Formula & Symmetry & Case & Method & Remark & Result \\
\hline
bare (110)-oriented W & - & band of the skeletal bend at CH bonded to two C and Ru (the lower in wavenumber of 2 such; 2 modes per cell) at the reacting site after the step RuCp2 → Ru(C5H5)* + C5H5*, supercell cross-section 1.1 nm² & r2SCAN+rVV10 & such values missed their lab check in r2SCAN+rVV10; the product may have lower forms & intensity-weighted average harmonic wavenumber 589 cm-1; harmonic wavenumber after deuteration (H → D) 520 cm-1 \\
(110)-oriented silicon with hydrogen surface termination outside the reaction site & - & band of the Si-Cl stretch of Cl bonded to Si (mixed with the motion of the slab's own bonds; 3 modes per cell) at the reacting site after the step SiH2Cl2(g) → SiH2Cl* + Cl* (at two bonded surface atoms (bare Si and bare Si)), supercell cross-section 1.3 nm² & rev-vdW-DF2 & the product may have lower forms & intensity-weighted average harmonic wavenumber 512 cm-1 \\
Mo(110) with O occupying threefold hollows at half-monolayer coverage, (2×1) & - & band of the antisymmetric Mo-O stretch of O bonded to three Mo and Si (the higher in wavenumber of 2 such; one mode per cell) at the reacting site after the step SiMe3(NMe2) → SiMe3* + NMe2*, supercell cross-section 1.1 nm² & rev-vdW-DF2 & such values missed their lab check in r2SCAN+rVV10; the product may have lower forms & harmonic frequency 438 cm-1 \\
bare (111)-oriented Cu & - & band of the antisymmetric C-H stretch of CH3 bonded to N (2 modes per cell) at the reacting site after the step SiMe3(NMe2) → SiMe3* + NMe2*, supercell cross-section 0.9 nm² & r2SCAN+rVV10 & such values missed their lab check in r2SCAN+rVV10; the product may have lower forms & intensity-weighted average harmonic wavenumber 3004 cm-1; ν_anh (Morse estimate) 2854 cm-1; harmonic wavenumber after deuteration (H → D) 2225 cm-1 \\
bare β-Si3N4(0001) & - & gain peak (mostly the antisymmetric deformation of CH3 bonded to Si) in the infrared difference spectrum (after less before, reacting groups only, field normal to the surface, 20 cm-1 line width) of the step SiMe3(NMe2) → SiMe3* + NMe2*, 1.5 nm² cell & r2SCAN+rVV10 & such values missed their lab check in r2SCAN+rVV10; the product may have lower forms & harmonic frequency 1423 cm-1 \\
hydroxylated α-Al2O3(0001) slab bearing 15.3 bridging OH per square nanometer of surface & - & band of the torsion of CH3 bonded to Al (one mode per cell) at the reacting site after the step O-SiMe3* + Al2Me6 → O-Al2Me5* + SiMe4 (earlier: SiMe3(NMe2) binds at O-H and loses NMe2 as HNMe2), supercell cross-section 1.4 nm² & r2SCAN+rVV10 & such values missed their lab check in r2SCAN+rVV10; the product may have lower forms; less sure, as it couples to atoms that were held & harmonic frequency 318 cm-1; harmonic wavenumber after deuteration (H → D) 271 cm-1 \\
α-cristobalite SiO2(101) surface with 4.9 single silanol groups per nm² & - & band of the Si-O stretch of OH bonded to Hf and Si (mixed with the torsion of OH bonded to Si; 2 modes per cell) at the reacting site before the step Hf-O-H* + SiCl4 → Hf-O-SiCl3* + HCl (earlier: HfCl4 binds at O-H and loses Cl as HCl, then H2O replaces the grafted group's Cl with OH, releasing HCl (three times)), supercell cross-section 1.6 nm² & rev-vdW-DF2 & such values missed their lab check in r2SCAN+rVV10 & intensity-weighted average harmonic wavenumber 821 cm-1 \\
α-germanium & - & phosphorus–vacancy pair (E center) (P_Ge–Vac_Ge), at the measured lattice, charge -3, C3v symmetry, local vibrational mode: the only one, 2-fold degenerate & DFT-HSE06 & - & harmonic mode frequency ω (64-site supercell, Brillouin zone sampled at one point) 348 cm-1 \\
a-InGaZnO4 terminated by OH at an areal density of 6.9 nm⁻² & - & band of the O-H stretch of hydrogen-bonded OH bonded to two Zn (one mode per cell) at the reacting site after the step O-H* + O-WF5* → (O)2WF4* + HF (earlier: WF6 binds at O-H and loses F as HF), supercell cross-section 1.2 nm² & rev-vdW-DF2 & such values missed their lab check in r2SCAN+rVV10; one small patch, and a learned potential made the glass; the product may have lower forms & harmonic frequency 3465 cm-1 \\
zinc-blende AlAs & F-43m & vacancy of As next to interstitial H, charge 0, C2v symmetry, local vibrational mode: the 7th highest of 7, mostly of atoms other than the defect's H, in a phonon gap & DFT-r2SCAN & its lab check passed, but had no case like this; the cell may be too small; may depend on the cell's size and k-points & harmonic vibrational frequency 226 cm-1 \\
hexagonal gallium nitride & - & silicon-nitrogen pair (Si_Ga–N_i), charge +1, Cs symmetry, local vibrational mode: the 6th highest of 11, mostly of atoms other than the defect's N and Si & DFT-r2SCAN & may lie within the host's longitudinal optical band & harmonic vibrational frequency 765 cm-1; ω_harm (defect ²⁸Si → ³⁰Si) 763 cm-1 \\
bare Ru(0001) & - & band of the bend of CH bonded to two C and Co (mixed with the skeletal bend at CH bonded to two C and Co; the 6th highest in wavenumber of 6 such; 5 modes per cell) at the reacting site after the step CoCp(CO)2 → Co(C5H5)(CO)* + CO*, 1.0 nm² cell & r2SCAN+rVV10 & such values missed their lab check in r2SCAN+rVV10; the product may have lower forms & intensity-weighted average harmonic wavenumber 840 cm-1; harmonic wavenumber after deuteration (H → D) 673 cm-1 \\
zinc-blende indium phosphide & - & oxygen-vacancy pair (O_P–Vac_In), charge -2, C3v symmetry, local vibrational mode: the highest of 2, 2-fold degenerate & DFT-r2SCAN & the cell may be too small & harmonic vibrational frequency 413 cm-1; harmonic mode frequency ω (64-site supercell, Brillouin zone sampled at one point) 419 cm-1; harmonic LVM frequency with the defect's ¹⁶O replaced by ¹⁸O 391 cm-1 \\
4H-SiC & P63mc & Mg on Si's site next to Ti on Si's site, 4H polytype, charge -2, C1 symmetry, local vibrational mode: the 3rd highest of 5, mostly of atoms other than the defect's Mg, in a phonon gap & HSE06 at r2SCAN's lattice & its lab check passed, but had no case like this & harmonic vibrational frequency 703 cm-1 \\
α-quartz germanium dioxide & - & silicon-on-germanium substitution, charge 0, C2 symmetry, local vibrational mode: the 2nd highest of 10 & HSE06 at r2SCAN's lattice & its lab check passed, but had no case like this; may lie within the host's longitudinal optical band & harmonic vibrational frequency 1042 cm-1 \\
cubic scandium oxide & No. 206 & fluorine-hydrogen pair (F_O–H_i), charge -1, C1 symmetry, local vibrational mode: the highest of 3 & RPBE at r2SCAN's lattice & - & harmonic mode frequency ω (80-site supercell, Brillouin zone sampled at one point) 1404 cm-1 \\
wurtzite zinc oxide & - & nitrogen-vacancy pair (N_O–Vac_Zn), charge -2, Cs symmetry, local vibrational mode: the highest of 3 & PBEsol at r2SCAN's lattice & its lab check passed, but had no case like this & harmonic vibrational frequency 652 cm-1 \\
bare (111)-oriented Al & - & band of the antisymmetric Mo-O stretch of O bonded to Al and Mo (mixed with the Al-O stretch of O bonded to Al and Mo; one mode per cell) at the reacting site after the step MoO2Cl2 → MoO2Cl* + Cl*, supercell cross-section 1.1 nm² & r2SCAN+rVV10 & such values missed their lab check in r2SCAN+rVV10; the product may have lower forms & harmonic frequency 655 cm-1 \\
tungstenite (tungsten disulfide) & No. 194 & carbon-nitrogen pair (C_S–N_S), 2H polytype, at the measured lattice, charge -1, C3v symmetry, local vibrational mode: the 3rd highest of 4, 2-fold degenerate & DFT-PBEsol & - & harmonic vibrational frequency 653 cm-1 \\
clean Si0.5Ge0.5(001)-(2×1) surface & - & band of the bend of SiH bonded to two Ge and Si (mixed with the twist of SiH2 bonded to C and Si; 3 modes per cell) at the reacting site after the step SiH3CH3(g) → SiH2CH3* + H* (at the two atoms of one dimer (bare Si and bare Si)), supercell cross-section 2.5 nm² & r2SCAN+rVV10 & the product may have lower forms & intensity-weighted average harmonic wavenumber 615 cm-1; harmonic wavenumber after deuteration (H → D) 460 cm-1 \\
HfO2 & Pca21 & interstitial H next to interstitial O, charge -3, C1 symmetry, local vibrational mode: the highest of 4 & RPBE at r2SCAN's lattice & - & harmonic mode frequency ω (96-site supercell, Brillouin zone sampled at one point) 1675 cm-1 \\
antiferrodistortive strontium titanate & - & magnesium-hydrogen pair (Mg_Ti–H_i), charge -1, Cs symmetry, local vibrational mode: the 3rd highest of 3, a bend or wag of H across its bond to O & RPBE at r2SCAN's lattice & the perfect host has unstable modes in r2SCAN & harmonic vibrational frequency 963 cm-1 \\
bare (111)-oriented Ir & - & band of the Ir-H stretch of IrH bonded to 9 Ir and Si (one mode per cell) at the reacting site after the step SiH3* → SiH2* + H* (earlier: SiH4 dissociates at its bond to H), supercell cross-section 1.0 nm² & r2SCAN+rVV10 & such values missed their lab check in r2SCAN+rVV10; one H had left the Si atom beforehand, which the equation doesn't show; the product may have lower forms & harmonic frequency 2140 cm-1; ν_anh (Morse estimate) 2060 cm-1; harmonic wavenumber after deuteration (H → D) 1517 cm-1 \\